Calculated properties

Hf<sub>7</sub>B<sub>10</sub>N<sub>2</sub> (P-6m2, No. 187) was studied in r²SCAN, where its volume equals 10.2 Å³ per atom.
NiTh<sub>2</sub>N<sub>3</sub> (Immm, No. 71) was studied in r²SCAN, where its volume equals 14.2 Å³ per atom.